Simulation summary

1. cubic perovskite CsHgF3 (Pm-3m, cubic), biaxial ε∥ = +1.2%, (001) plane: DFT (PBEsol) E_strain 1.271 meV per atom, average in-plane stress (tensile positive) 1.179 GPa
2. scheelite-type NaLaW2O8 (I-4, tetragonal), uniaxial strain ε = +1% along [001]: PET-OMat-S (machine-learned potential) E_strain 0.334 meV per atom, σ (uniaxial, tension positive) 0.753 GPa